Simulation summary

β-Cu<sub>2</sub>BaS<sub>2</sub> by GGA-PBEsol => calculated direct gap E<sub>g</sub>,dir 0.334 eV [experiment: Cu2BaS2 (α, Pnma): band gap = 2.3 eV]
AsOFCl<sub>2</sub> in P2<sub>1</sub>/c, 1 GPa by HSE06+D3 => calculated direct gap E<sub>g</sub>,dir 5.080 eV